DFT results

formula; symmetry; functional; result
CrMn6P4; P-6m2; r²SCAN; "resistivity times mean free path along worst axis 31.5 ×10⁻¹⁶ Ω m²; spin polarisation of current 34 %"
Ag3GeTe4; I-42m; r2SCAN+rVV10; "nearest neighbours (Ge–Te) 2.61 Å; nearest neighbours (Ag–Te) 2.73 Å"